Task: estimate the r2SCAN+rVV10 result for a sheet of ZrSn2PtSe8 (space group C2) (2 layers).
Answer: cleavage energy 0.29 J/m2

Q: What does HSE06+D3 give for a free-standing 2D crystal of monoclinic Hf2ZrS4Se2 (space group Cm, no. 8) (1 layer)?
A: The cleavage energy is 0.24 J/m2.

Task: estimate the rVV10 result for a free-standing 2D crystal of orthorhombic TaMoTe4 (space group Pmn21, no. 31) (2 layers).
Answer: cleavage energy 0.54 J/m2

Q: What does HSE06+D3 give for a sheet of Zr2TiSe6 (space group P-31m) (1 layer)?
A: The cleavage energy is 0.26 J/m2.

Task: estimate the PET-OMat-S+D3(BJ) (machine-learned potential) result for a free-standing 2D crystal of rhombohedral ZrBrCl (space group R3m, no. 160) (4 layers).
Answer: cleavage energy 0.31 J/m2

Q: What does rVV10 give for a sheet of Cu2MoCl6 (space group R3) (1 layer)?
A: The cleavage energy is 0.32 J/m2.

Q: What does r2SCAN+D3(BJ) give for a free-standing 2D crystal of trigonal AsP (space group P3m1, no. 156) (1 layer)?
A: The cleavage energy is 0.30 J/m2.

Q: What does rVV10 give for a free-standing 2D crystal of monoclinic BaBi2O4 (space group C2/m, no. 12) (2 layers)?
A: The cleavage energy is 0.46 J/m2.

Task: estimate the PET-OMat-S+D3(BJ) (machine-learned potential) result for a free-standing 2D crystal of triclinic ScPS4 (space group P-1, no. 2) (2 layers).
Answer: cleavage energy 0.33 J/m2

Task: estimate the r2SCAN+D3(BJ) result for a free-standing 2D crystal of trigonal Sn2Se3 (space group P-3m1, no. 164) (1 layer).
Answer: cleavage energy 0.34 J/m2

Task: estimate the rVV10 result for a free-standing 2D crystal of orthorhombic Si2Se (space group Cmcm, no. 63) (3 layers).
Answer: cleavage energy 0.39 J/m2

Q: What does r2SCAN+D4 give for a free-standing 2D crystal of monoclinic ordered Sb2S0.5Te2.5 (space group Cm, no. 8) (1 layer)?
A: The cleavage energy is 0.25 J/m2.

Q: What does SevenNet-l3i5+D3(BJ) (machine-learned potential) give for a free-standing 2D crystal of monoclinic SnGeSb4Te8 (space group Pm, no. 6) (1 layer)?
A: The cleavage energy is 0.49 J/m2.

Task: estimate the r2SCAN+D3(BJ) result for a free-standing 2D crystal of monoclinic SnGeBi4Te8 (space group Cm, no. 8) (1 layer).
Answer: cleavage energy 0.33 J/m2

Q: What does rVV10 give for a free-standing 2D crystal of monoclinic V2MoTe6 (space group C2/m, no. 12) (2 layers)?
A: The cleavage energy is 0.48 J/m2.

Task: estimate the rVV10 result for a sheet of Hf3Ti2S4Se6 (space group Cm) (2 layers).
Answer: cleavage energy 0.41 J/m2

Task: estimate the r2SCAN+D3(BJ) result for a free-standing 2D crystal of rhombohedral GeRhTe3 (space group R-3, no. 148) (3 layers).
Answer: cleavage energy 0.38 J/m2

Q: What does r2SCAN+D3(BJ) give for a sheet of Sb3AsSe6 (space group P21/m) (1 layer)?
A: The cleavage energy is 0.45 J/m2.

Q: What does r2SCAN+rVV10 give for a free-standing 2D crystal of orthorhombic WReS4 (space group Pmmn, no. 59) (2 layers)?
A: The cleavage energy is 0.42 J/m2.

Task: estimate the r2SCAN+D3(BJ) result for a sheet of Bi5SbS3Te6 (space group Cm) (1 layer).
Answer: cleavage energy 0.29 J/m2

Task: estimate the PET-MAD-S 1.6+D3(BJ) (machine-learned potential) result for a free-standing 2D crystal of rhombohedral Tl2O (space group R-3m, no. 166) (1 layer).
Answer: cleavage energy 0.34 J/m2

Task: estimate the HSE06+D3 result for a free-standing 2D crystal of monoclinic WMo2SSe5 (space group Cm, no. 8) (2 layers).
Answer: cleavage energy 0.37 J/m2

Q: What does r2SCAN+D3(BJ) give for a free-standing 2D crystal of monoclinic TaPtS2Se2 (space group Cm, no. 8) (4 layers)?
A: The cleavage energy is 0.47 J/m2.

Q: What does LDA give for a free-standing 2D crystal of rhombohedral Hf2PSe2 (space group R-3m, no. 166) (1 layer)?
A: The cleavage energy is 0.30 J/m2.

Task: estimate the r2SCAN+D3(BJ) result for a free-standing 2D crystal of trigonal As (space group P-3m1, no. 164) (4 layers).
Answer: cleavage energy 0.35 J/m2

Q: What does optB88-vdW give for a free-standing 2D crystal of monoclinic TiPtSe4 (space group C2/m, no. 12) (3 layers)?
A: The cleavage energy is 0.42 J/m2.

Task: estimate the rVV10 result for a sheet of VSb3Se8 (space group R-3m) (1 layer).
Answer: cleavage energy 0.38 J/m2

Q: What does r2SCAN+D3(BJ) give for a free-standing 2D crystal of monoclinic CdClI (space group P21/m, no. 11) (2 layers)?
A: The cleavage energy is 0.17 J/m2.

Task: estimate the LDA result for a free-standing 2D crystal of monoclinic PtTeSe4 (space group C2/m, no. 12) (2 layers).
Answer: cleavage energy 0.46 J/m2

Task: estimate the r2SCAN+D3(BJ) result for a sheet of CuC4N2H4Cl2 (space group C2/m) (2 layers).
Answer: cleavage energy 0.34 J/m2

Q: What does LDA give for a sheet of Zr4S7Se (space group Cm) (3 layers)?
A: The cleavage energy is 0.35 J/m2.

Q: What does r2SCAN+rVV10 give for a free-standing 2D crystal of trigonal TaFeTe2 (space group P3m1, no. 156) (3 layers)?
A: The cleavage energy is 0.37 J/m2.